Calculated properties

Compound, Space group, Case, Method, Remark, Result
Al1 Zr3, Pm-3m, "averaged over orientations, single crystal with fully diffuse surfaces", r2SCAN + a Boltzmann size-effect model, not checked against measurements; its bulk resistivity comes from a calculation that missed its lab check, "film resistivity ρ at t = 5 nm, T = 295 K 49.8 uOhm cm; film resistivity ρ at t = 10 nm, T = 295 K 42.5 uOhm cm; film resistivity ρ at t = 20 nm, T = 295 K 39.0 uOhm cm; film resistivity ρ at t = 50 nm, T = 295 K 37.1 uOhm cm"
RhBe, Pm-3m, "(110) top surface, current in that plane and perpendicular to [001], single crystal with fully diffuse surfaces", r2SCAN + a Boltzmann size-effect model, not checked against measurements; its bulk resistivity comes from a calculation that missed its lab check, "film resistivity ρ at t = 5 nm, T = 295 K 11.8 uOhm cm; film resistivity ρ at t = 10 nm, T = 295 K 8.89 uOhm cm; film resistivity ρ at t = 20 nm, T = 295 K 7.37 uOhm cm"
NiAs-type PtBi, P63/mmc, "(0001) top surface, current along [11-20], single crystal with fully diffuse surfaces", r2SCAN + a Boltzmann size-effect model, not checked against measurements; its bulk resistivity comes from a calculation that missed its lab check, "film resistivity ρ at t = 5 nm, T = 295 K 20.4 uOhm cm; film resistivity ρ at t = 10 nm, T = 295 K 15.5 uOhm cm; film resistivity ρ at t = 20 nm, T = 295 K 12.8 uOhm cm"
hexagonal close-packed Ru, -, "averaged over orientations, single crystal with fully diffuse surfaces", RPBE + a Boltzmann size-effect model, -, "film resistivity ρ at t = 5 nm, T = 295 K 12.1 uOhm cm; film resistivity ρ at t = 10 nm, T = 295 K 9.58 uOhm cm; film resistivity ρ at t = 20 nm, T = 295 K 8.28 uOhm cm; film resistivity ρ at t = 50 nm, T = 295 K 7.51 uOhm cm"
B2 RhZn, -, "(001) top surface, current in that plane and perpendicular to [100], single crystal with fully diffuse surfaces", r2SCAN + a Boltzmann size-effect model, not checked against measurements; its bulk resistivity comes from a calculation that missed its lab check, "film resistivity ρ at t = 5 nm, T = 295 K 13.0 uOhm cm; film resistivity ρ at t = 10 nm, T = 295 K 9.01 uOhm cm; film resistivity ρ at t = 20 nm, T = 295 K 6.75 uOhm cm"
Pt2Mo-type VNi2, -, "(010) top surface, current in that plane and perpendicular to [100], single crystal with fully diffuse surfaces", r2SCAN + a Boltzmann size-effect model, not checked against measurements; its bulk resistivity comes from a calculation that missed its lab check, "film resistivity ρ at t = 5 nm, T = 295 K 76.3 uOhm cm; film resistivity ρ at t = 10 nm, T = 295 K 59.7 uOhm cm; film resistivity ρ at t = 20 nm, T = 295 K 50.9 uOhm cm"
Au2 Ga2 In1, P6_3/mmc, "averaged over orientations, single crystal with fully diffuse surfaces", r2SCAN + a Boltzmann size-effect model, not checked against measurements; its bulk resistivity comes from a calculation that missed its lab check, "film resistivity ρ at t = 5 nm, T = 295 K 26.7 uOhm cm; film resistivity ρ at t = 10 nm, T = 295 K 20.2 uOhm cm; film resistivity ρ at t = 20 nm, T = 295 K 16.6 uOhm cm; film resistivity ρ at t = 50 nm, T = 295 K 14.5 uOhm cm"
nickeline (NiAs), -, "(10-10) top surface, current in that plane and perpendicular to [-12-10], single crystal with fully diffuse surfaces", r2SCAN + a Boltzmann size-effect model, not checked against measurements; its bulk resistivity comes from a calculation that missed its lab check; the lattice has imaginary phonons at 295 K in one or more functionals, "film resistivity ρ at t = 5 nm, T = 295 K 22.1 uOhm cm; film resistivity ρ at t = 10 nm, T = 295 K 18.0 uOhm cm; film resistivity ρ at t = 20 nm, T = 295 K 15.8 uOhm cm"
Cu1 Ni2 Ti1, Pmmn, "(011) top surface, current in that plane and perpendicular to [100], single crystal with fully diffuse surfaces, with the a axis shorter than b", r2SCAN + a Boltzmann size-effect model, not checked against measurements; its bulk resistivity comes from a calculation that missed its lab check, "film resistivity ρ at t = 5 nm, T = 295 K 31.3 uOhm cm; film resistivity ρ at t = 10 nm, T = 295 K 25.6 uOhm cm; film resistivity ρ at t = 20 nm, T = 295 K 22.2 uOhm cm"
Cu1 In1 Pt2, P4/mmm, "averaged over orientations, single crystal with fully diffuse surfaces", r2SCAN + SOC + a Boltzmann size-effect model, not checked against measurements; its bulk resistivity comes from a calculation that missed its lab check, "film resistivity ρ at t = 5 nm, T = 295 K 24.0 uOhm cm; film resistivity ρ at t = 10 nm, T = 295 K 16.8 uOhm cm; film resistivity ρ at t = 20 nm, T = 295 K 12.9 uOhm cm; film resistivity ρ at t = 50 nm, T = 295 K 10.3 uOhm cm"
MoNi3, Pmmn, "averaged over orientations, single crystal with fully diffuse surfaces, with the a axis shorter than b", r2SCAN + SOC + a Boltzmann size-effect model, not checked against measurements; its bulk resistivity comes from a calculation that missed its lab check, "film resistivity ρ at t = 5 nm, T = 295 K 61.7 uOhm cm; film resistivity ρ at t = 10 nm, T = 295 K 50.0 uOhm cm; film resistivity ρ at t = 20 nm, T = 295 K 44.2 uOhm cm; film resistivity ρ at t = 50 nm, T = 295 K 40.9 uOhm cm"
Ga3 Lu1, Pm-3m, "averaged over orientations, single crystal with fully diffuse surfaces", r2SCAN + a Boltzmann size-effect model, not checked against measurements; its bulk resistivity comes from a calculation that missed its lab check, "film resistivity ρ at t = 5 nm, T = 295 K 21.5 uOhm cm; film resistivity ρ at t = 10 nm, T = 295 K 17.0 uOhm cm; film resistivity ρ at t = 20 nm, T = 295 K 14.7 uOhm cm; film resistivity ρ at t = 50 nm, T = 295 K 13.4 uOhm cm"
epsilon-Cu3Sn, Pmmn, "(010) top surface, current along [100], single crystal with fully diffuse surfaces, with the a axis shorter than b", r2SCAN + a Boltzmann size-effect model, not checked against measurements; its bulk resistivity comes from a calculation that missed its lab check, "film resistivity ρ at t = 5 nm, T = 295 K 14.9 uOhm cm; film resistivity ρ at t = 10 nm, T = 295 K 10.2 uOhm cm; film resistivity ρ at t = 20 nm, T = 295 K 7.72 uOhm cm"
Ge2 Ni3 Sr1, P6_3/mmc, "averaged over orientations, single crystal with fully diffuse surfaces", r2SCAN + SOC + a Boltzmann size-effect model, not checked against measurements; its bulk resistivity comes from a calculation that missed its lab check, "film resistivity ρ at t = 5 nm, T = 295 K 143 uOhm cm; film resistivity ρ at t = 10 nm, T = 295 K 108 uOhm cm; film resistivity ρ at t = 20 nm, T = 295 K 89.6 uOhm cm; film resistivity ρ at t = 50 nm, T = 295 K 78.3 uOhm cm"
C40 NbSi2, -, "averaged over orientations, single crystal with fully diffuse surfaces", RPBE + a Boltzmann size-effect model, not checked against measurements; its bulk resistivity comes from a calculation that missed its lab check, "film resistivity ρ at t = 5 nm, T = 295 K 58.9 uOhm cm; film resistivity ρ at t = 10 nm, T = 295 K 48.0 uOhm cm; film resistivity ρ at t = 20 nm, T = 295 K 42.4 uOhm cm; film resistivity ρ at t = 50 nm, T = 295 K 39.1 uOhm cm"
Lu1 Ru1, Pm-3m, "averaged over orientations, single crystal with fully diffuse surfaces", r2SCAN + SOC + a Boltzmann size-effect model, not checked against measurements; its bulk resistivity comes from a calculation that missed its lab check, "film resistivity ρ at t = 5 nm, T = 295 K 15.2 uOhm cm; film resistivity ρ at t = 10 nm, T = 295 K 11.4 uOhm cm; film resistivity ρ at t = 20 nm, T = 295 K 9.45 uOhm cm; film resistivity ρ at t = 50 nm, T = 295 K 8.28 uOhm cm"
B19 WIr, Pmma, "(111) top surface, current along [1-10], single crystal with fully diffuse surfaces", r2SCAN + a Boltzmann size-effect model, not checked against measurements; its bulk resistivity comes from a calculation that missed its lab check, "film resistivity ρ at t = 5 nm, T = 295 K 19.7 uOhm cm; film resistivity ρ at t = 10 nm, T = 295 K 15.7 uOhm cm; film resistivity ρ at t = 20 nm, T = 295 K 13.6 uOhm cm"
B2 LuPd, -, "averaged over orientations, single crystal with fully diffuse surfaces", PBEsol + a Boltzmann size-effect model, not checked against measurements; its bulk resistivity comes from a calculation that missed its lab check; the phonons aren't converged, "film resistivity ρ at t = 5 nm, T = 295 K 16.3 uOhm cm; film resistivity ρ at t = 10 nm, T = 295 K 12.1 uOhm cm; film resistivity ρ at t = 20 nm, T = 295 K 9.90 uOhm cm; film resistivity ρ at t = 50 nm, T = 295 K 8.64 uOhm cm"
L12 VRh3, -, "(001) top surface, current along [100], single crystal with fully diffuse surfaces", r2SCAN + a Boltzmann size-effect model, not checked against measurements; its bulk resistivity comes from a calculation that missed its lab check, "film resistivity ρ at t = 5 nm, T = 295 K 20.8 uOhm cm; film resistivity ρ at t = 10 nm, T = 295 K 15.6 uOhm cm; film resistivity ρ at t = 20 nm, T = 295 K 12.8 uOhm cm"
AuAl, P21/m, "(110) top surface, current along [001], single crystal with fully diffuse surfaces", r2SCAN + a Boltzmann size-effect model, not checked against measurements; its bulk resistivity comes from a calculation that missed its lab check, "film resistivity ρ at t = 5 nm, T = 295 K 14.7 uOhm cm; film resistivity ρ at t = 10 nm, T = 295 K 11.4 uOhm cm; film resistivity ρ at t = 20 nm, T = 295 K 9.66 uOhm cm"
NaCl-type SnP, -, "(110) top surface, current in that plane and perpendicular to [1-10], single crystal with fully diffuse surfaces", r2SCAN + a Boltzmann size-effect model, not checked against measurements; its bulk resistivity comes from a calculation that missed its lab check, "film resistivity ρ at t = 5 nm, T = 295 K 14.9 uOhm cm; film resistivity ρ at t = 10 nm, T = 295 K 12.0 uOhm cm; film resistivity ρ at t = 20 nm, T = 295 K 10.5 uOhm cm"
Lu1 Os2 Si2, I4/mmm, "(001) top surface, current in that plane and perpendicular to [100], single crystal with fully diffuse surfaces", r2SCAN + a Boltzmann size-effect model, not checked against measurements; its bulk resistivity comes from a calculation that missed its lab check, "film resistivity ρ at t = 5 nm, T = 295 K 30.5 uOhm cm; film resistivity ρ at t = 10 nm, T = 295 K 26.1 uOhm cm; film resistivity ρ at t = 20 nm, T = 295 K 23.7 uOhm cm"
Cu2 Si2 Y1, I4/mmm, "(001) top surface, current in that plane and perpendicular to [100], single crystal with fully diffuse surfaces", r2SCAN + a Boltzmann size-effect model, not checked against measurements; its bulk resistivity comes from a calculation that missed its lab check, "film resistivity ρ at t = 5 nm, T = 295 K 19.4 uOhm cm; film resistivity ρ at t = 10 nm, T = 295 K 15.3 uOhm cm; film resistivity ρ at t = 20 nm, T = 295 K 12.8 uOhm cm"
stage-1 LiC6, -, "(0001) top surface, current in that plane and perpendicular to [11-20], single crystal with fully diffuse surfaces", r2SCAN + a Boltzmann size-effect model, not checked against measurements; its bulk resistivity comes from a calculation that missed its lab check, "film resistivity ρ at t = 5 nm, T = 295 K 7.15 uOhm cm; film resistivity ρ at t = 10 nm, T = 295 K 4.80 uOhm cm; film resistivity ρ at t = 20 nm, T = 295 K 3.51 uOhm cm"
Pd2 Si1, P-62m, "averaged over orientations, single crystal with fully diffuse surfaces", r2SCAN + a Boltzmann size-effect model, not checked against measurements; its bulk resistivity comes from a calculation that missed its lab check; the phonons aren't converged, "film resistivity ρ at t = 5 nm, T = 295 K 41.1 uOhm cm; film resistivity ρ at t = 10 nm, T = 295 K 31.9 uOhm cm; film resistivity ρ at t = 20 nm, T = 295 K 27.0 uOhm cm; film resistivity ρ at t = 50 nm, T = 295 K 24.2 uOhm cm"
Cu3 Pt1, Pm-3m, "(001) top surface, current in that plane and perpendicular to [100], single crystal with fully diffuse surfaces", r2SCAN + a Boltzmann size-effect model, not checked against measurements; its bulk resistivity comes from a calculation that missed its lab check, "film resistivity ρ at t = 5 nm, T = 295 K 9.15 uOhm cm; film resistivity ρ at t = 10 nm, T = 295 K 6.49 uOhm cm; film resistivity ρ at t = 20 nm, T = 295 K 4.92 uOhm cm"
φ-AgIn2, -, "(111) top surface, current in that plane and perpendicular to [10-1], single crystal with fully diffuse surfaces", r2SCAN + a Boltzmann size-effect model, not checked against measurements; its bulk resistivity comes from a calculation that missed its lab check, "film resistivity ρ at t = 5 nm, T = 295 K 22.5 uOhm cm; film resistivity ρ at t = 10 nm, T = 295 K 17.4 uOhm cm; film resistivity ρ at t = 20 nm, T = 295 K 14.9 uOhm cm"
Al5Mo, R-3c, "averaged over orientations, single crystal with fully diffuse surfaces", PBEsol + a Boltzmann size-effect model, not checked against measurements; its bulk resistivity comes from a calculation that missed its lab check, "film resistivity ρ at t = 5 nm, T = 295 K 41.1 uOhm cm; film resistivity ρ at t = 10 nm, T = 295 K 30.9 uOhm cm; film resistivity ρ at t = 20 nm, T = 295 K 25.4 uOhm cm; film resistivity ρ at t = 50 nm, T = 295 K 22.1 uOhm cm"
AuCu3-type MgPd3, -, "(001) top surface, current along [100], single crystal with fully diffuse surfaces", r2SCAN + a Boltzmann size-effect model, not checked against measurements; its bulk resistivity comes from a calculation that missed its lab check, "film resistivity ρ at t = 5 nm, T = 295 K 16.5 uOhm cm; film resistivity ρ at t = 10 nm, T = 295 K 12.8 uOhm cm; film resistivity ρ at t = 20 nm, T = 295 K 10.6 uOhm cm"
Rh, Fm-3m, "averaged over orientations, single crystal with fully diffuse surfaces", PBEsol + a Boltzmann size-effect model, -, "film resistivity ρ at t = 5 nm, T = 295 K 7.19 uOhm cm; film resistivity ρ at t = 10 nm, T = 295 K 5.65 uOhm cm; film resistivity ρ at t = 20 nm, T = 295 K 4.84 uOhm cm; film resistivity ρ at t = 50 nm, T = 295 K 4.37 uOhm cm"
CaF2-type PtAl2, -, "(001) top surface, current along [110], single crystal with fully diffuse surfaces", r2SCAN + a Boltzmann size-effect model, not checked against measurements; its bulk resistivity comes from a calculation that missed its lab check, "film resistivity ρ at t = 5 nm, T = 295 K 15.6 uOhm cm; film resistivity ρ at t = 10 nm, T = 295 K 11.5 uOhm cm; film resistivity ρ at t = 20 nm, T = 295 K 9.16 uOhm cm"
gamma′-Cu3Al, -, "(110) top surface, current in that plane and perpendicular to [001], single crystal with fully diffuse surfaces, with the a axis shorter than b", r2SCAN + a Boltzmann size-effect model, not checked against measurements; its bulk resistivity comes from a calculation that missed its lab check, "film resistivity ρ at t = 5 nm, T = 295 K 12.8 uOhm cm; film resistivity ρ at t = 10 nm, T = 295 K 8.81 uOhm cm; film resistivity ρ at t = 20 nm, T = 295 K 6.62 uOhm cm"